| crystal | case | theory | remark | Gibbs free energy of the reactant complex relative to the separated reactants at 25 °C [kJ/mol] | Gibbs free energy of the first transition state (Si-F bond formation and H transfer) relative to the separated reactants at 25 °C [kJ/mol] | Gibbs free energy change for forming the intermediate adduct from the separated reactants at 25 °C [kJ/mol] | G_rel of TS2 (Si–Si scission + 2 H transfers, 25 °C, zero at isolated reactants) [kJ/mol] | Gibbs free energy of the product complex relative to the separated reactants at 25 °C [kJ/mol] |
|---|---|---|---|---|---|---|---|---|
| the aqueous cleavage of the Si-Si bond of SiH2(OH)-SiH2PH2 (a cluster model of phosphorus-doped silicon) by HF | 3 further explicit waters, etchant at 1 mol/L, associative path | r2SCAN-D4/SMD//B3LYP-D4 | this method missed its lab check | 20.2 | 57.0 | 47.0 | 83.4 | -86.5 |